Calculated properties

compound	symmetry	case	method	result
HfVS2Se2	-	sheet	PBEsol	density of states N(E) averaged over approximately E$_F$ ± 0.4 eV 0.500 states/eV per atom; spin polarization near the Fermi level 62.15 %; highest spin magnetic moment among all atomic sites 1.027 μB
Au1 Pt4 Zn3	Fmm2, No. 42	-	r2SCAN+SOC	density of states N(E) averaged over approximately E$_F$ ± 0.4 eV 0.393 states/eV per atom; excess enthalpy over a mechanical mixture of Pmmn PtZn and Pmmn PtAu 4.588 meV atom⁻¹